monoclinic barium copper neptunium sulfide (BaCuNpS4) [P2_1/m, no. 11] by DFT-r2SCAN => net spin moment 0.45 Bohr magnetons per atom
triclinic sodium manganese gold bromide (Na2MnAuBr6) [P1, no. 1] by r2SCAN+U+rVV10 => volume magnetization μ_0M 0.17 T